Calculated properties

crystal; space group; theory; computed minimum direct band gap [eV]
ordered W₀.₅Mo₀.₅S₀.₅Se₁.₅; Cm; HSE06@PBE; 1.786